DFT results

C₁₇H₁₇BrO₅ (P2₁); r2SCAN+rVV10; nearest neighbours (H–O) 0.98 Å; nearest neighbours (C–H) 1.08 Å; nearest neighbours (C–O) 1.21 Å; nearest neighbours (C–C) 1.36 Å; nearest neighbours (C–Br) 1.90 Å
Sr₃Pd₂Bi₄ (C2/m); r2SCAN+rVV10; nearest neighbours (Pd–Bi) 2.67 Å; nearest neighbours (Sr–Pd) 3.12 Å; nearest neighbours (Sr–Bi) 3.44 Å
BaGa₂AlGe (Imm2); r2SCAN; nearest neighbours (Ga–Ga) 2.63 Å; nearest neighbours (Ga–Ge) 2.64 Å; nearest neighbours (Al–Ge) 2.66 Å; nearest neighbours (Ba–Ga) 3.46 Å
Y₂CoIr₃Si₄ (P4̄m2); r2SCAN; nearest neighbours (Co–Si) 2.38 Å; nearest neighbours (Ir–Si) 2.38 Å; nearest neighbours (Y–Ir) 3.10 Å
PbFeZr(PO₄)₃ (R3c); r2SCAN+U; nearest neighbours (P–O) 1.53 Å; nearest neighbours (Fe–O) 1.94 Å; nearest neighbours (Zr–O) 2.06 Å; nearest neighbours (Pb–O) 2.36 Å
BaMn₂FeSi₂O₉ (C2); r2SCAN+U; nearest neighbours (Si–O) 1.61 Å; nearest neighbours (Fe–O) 1.87 Å; nearest neighbours (Mn–O) 1.89 Å; nearest neighbours (Ba–O) 2.71 Å
CaRu(BO₃)₂ (R3̄); r2SCAN; nearest neighbours (B–O) 1.38 Å; nearest neighbours (Ru–O) 2.00 Å; nearest neighbours (Ca–O) 2.36 Å
D022-MgAl₃; r2SCAN; nearest neighbours (Al–Al) 2.90 Å; nearest neighbours (Mg–Al) 2.90 Å
NaNiUS₄ (P2₁/m); r2SCAN; nearest neighbours (Ni–S) 2.17 Å; nearest neighbours (U–S) 2.60 Å; nearest neighbours (Na–S) 2.84 Å
Mg₂Pt₉Bi (P4/mmm); r2SCAN; nearest neighbours (Mg–Pt) 2.76 Å; nearest neighbours (Pt–Pt) 2.76 Å; nearest neighbours (Pt–Bi) 2.81 Å
Ba2Mn(BO3)2 (R-3m); r2SCAN+U; nearest neighbours (B–O) 1.39 Å; nearest neighbours (Mn–O) 2.20 Å; nearest neighbours (Ba–O) 2.76 Å
Ti₂InSn (P4/mmm); r2SCAN; nearest neighbours (Ti–In) 3.01 Å; nearest neighbours (Ti–Sn) 3.01 Å
CuAgAu (P2₁/m); r2SCAN; nearest neighbours (Cu–Cu) 2.45 Å; nearest neighbours (Cu–Ag) 2.63 Å; nearest neighbours (Cu–Au) 2.71 Å
K₂MgHgI₆ (P1); r2SCAN+rVV10; nearest neighbours (Mg–I) 2.67 Å; nearest neighbours (Hg–I) 2.71 Å; nearest neighbours (K–I) 3.46 Å
Sr₄CoO₆ (R3̄c); r2SCAN+U; nearest neighbours (Co–O) 1.96 Å; nearest neighbours (Sr–O) 2.43 Å
La₂ZnSe₄ (P2₁/m); r2SCAN+rVV10; nearest neighbours (Zn–Se) 2.40 Å; nearest neighbours (La–Se) 2.95 Å